Simulation summary

Calculations on ordered Sn0.125Si0.875C (space group Pm, No. 6) (+1.5% biaxial strain in the (001) plane, other dimensions held) with GFN1-xTB (tight binding) yield a hole mass (harmonic mean over directions) of 1.176 m_e, an energy relative to the unstrained cell of 7.937 meV/atom and a mean in-plane stress, positive in tension of 7.119 GPa.
With PBE+U, we obtain for Sr3VCr2O9 (space group P63/mmc, No. 194) a volume of 12.1 Å³/atom.
Calculations on GdScSi4 (space group I-4m2, No. 119) with DFT-PBEsol yield a net moment of 1.14 μB/atom.
With PET-OMat-S (machine-learned potential), we obtain for Al3PAsSb (space group Cm) a lowest optical phonon at the zone centre (negative if imaginary) of 45.36 cm⁻¹.
Calculations on ordered GeS0.25Se0.75 (space group P4/mmm, No. 123) with DFT-PBEsol yield a density of 5.568 g/cm³, a mean distance to the nearest neighbour of 2.718 Å, a lattice constant a of 3.895 Å, a lattice constant c of 11.00 Å and a mean distance from the Ge site to its 6 nearest neighbours of 2.753 Å.
With rSCAN, we obtain for TiCoSi (space group P-62m, No. 189) (remark: doubtful: it includes the strain energy of another functional's geometry) an energy of formation of -0.74 eV/atom.
With LAK, we obtain for Li2NbOsO6 (space group R3) a density of states within about 0.2 eV of the Fermi level of 0.664 states/eV per atom and a largest spin moment on one atom of 0.000 μB.
Calculations on Nb2AgCu3 (space group P3m1, No. 156) with DFT-PBEsol yield a volume of 14.5 Å³/atom.
Calculations on FeCo2PdNi4 (space group P-4m2, No. 115) with EAM (force field) yield a bulk modulus of 161 GPa.
Calculations on LaZnSb2 (space group P4/nmm, No. 129) with MACE-MPA-0 (machine-learned potential) (remark: doubtful: it relaxed to a cell whose proportions differ from the given one's by over 8%) yield a lowest optical phonon at the zone centre (negative if imaginary) of 26.12 cm⁻¹.
Calculations on Hg2SeTe (space group P-4m2) (-4.5% uniaxial strain along [001], other dimensions held) with AM05 yield an energy relative to the unstrained cell of 11.38 meV/atom and a uniaxial stress, positive in tension of -2.523 GPa.
With DFT-PBEsol, we obtain for LiAuSb (space group P4/nmm, No. 129) (-2% biaxial strain in the (100) plane) a density of states within about 0.2 eV of the Fermi level of 0.468 states/eV per atom, an energy relative to the unstrained cell of 4.597 meV/atom and a mean in-plane stress, positive in tension of -1.660 GPa.
Calculations on Rb2Cd2Cl3I3 (space group P-4m2, No. 115) with PET-OMat-S (machine-learned potential) yield a volume of 36.7 Å³/atom.
With SevenNet-0 (machine-learned potential), we obtain for PtCoGeSi (space group Pmc21) an energy of formation of -0.50 eV/atom.
With DFT-PBEsol, we obtain for Pb2HfTiO6 (space group P4mm, No. 99) a computed smallest direct gap of 2.739 eV.
With r²SCAN+D3(BJ), we obtain for AlCu2InO4 (space group P-3m1, No. 164) a mean electron mass of 0.56 m_e.
With PET-OMAD-S (machine-learned potential), we obtain for magnesium germanium nitride (MgGeN2) (space group R3m, No. 160) (at 5 GPa) a lowest optical phonon at the zone centre (negative if imaginary) of 134.8 cm⁻¹.
Calculations on Ca2TiSiO6 (space group Fm-3m) (+4.5% biaxial strain in the (001) plane) with DFT (r2SCAN) (remark: doubtful) yield a hole mass (harmonic mean over directions) of 1.149 m_e.
With DFT (r2SCAN), we obtain for AuAg2Bi2 (space group Cmce, No. 64) (+2.4% biaxial strain in the (100) plane) an energy relative to the unstrained cell of 6.240 meV/atom and a mean in-plane stress, positive in tension of 1.721 GPa.
Calculations on Fe3Ga3N4Cl4 (space group Imm2, No. 44) (+0.8% biaxial strain in the (001) plane) with MACE-MPA-0 (machine-learned potential) yield an energy relative to the unstrained cell of 0.757 meV/atom and a mean in-plane stress, positive in tension of 0.980 GPa.
With rVV10, we obtain for HfPtSe4 (space group P2/m, No. 10) a shear modulus (Hill average) of 19.22 GPa, a Young's modulus (Hill average) of 49.33 GPa and a Poisson's ratio (Hill average) of 0.283.
With DFT (LDA), we obtain for TiFe3N (space group Pm-3m) a net moment of 0.00 μB/atom.
With optB88-vdW, we obtain for Sr2ZrTiO6 (space group I4/m) (+1.5% biaxial strain in the (001) plane) a computed smallest direct gap of 2.537 eV.
With HSE06@PBE, we obtain for B6N5As (space group Cm, No. 8) (at 4 GPa) a computed band gap of 1.38 eV.